First-principles data

Crystal  Method  Result
vertical WSeTe/PtTe₂ heterostructure of monolayers  r2SCAN+rVV10 with HSE06 band edges  conduction band step from PtTe₂ to WSeTe 0.645 eV
Al₂O₃(0001) [R3̄c] deposited on PtF₄(100) [Fdd2]  r2SCAN+rVV10 with HSE06 band edges  valence band step from PtF₄ to Al₂O₃ 0.94 eV; conduction band step from PtF₄ to Al₂O₃ 5.84 eV